DFT results

tetragonal Al3La2Pt4Sc [#115], neutral vacancy on the Pt sublattice (V_Pt) (site 1 of 3), 30-atom supercell
functional: HSE06
density of states within about 0.4 eV of the Fermi level: 0.532 states/eV per atom

Sr2Cu [Pnma], La substituting for Sr (site 1 of 2), 1 in 16
functional: r²SCAN+SOC
density of states within about 0.4 eV of the Fermi level: 0.868 states/eV per atom

ZrPd6Zn [P4/mmm], neutral Zn-on-Pd antisite (site 2 of 2), 32-atom cell
functional: r²SCAN-L
density of states within about 0.4 eV of the Fermi level: 0.465 states/eV per atom

La2Co5B4 [Fmmm], Zn substituting for Co (site 2 of 3), 1 in 15
functional: r²SCAN+rVV10
density of states within about 0.4 eV of the Fermi level: 0.451 states/eV per atom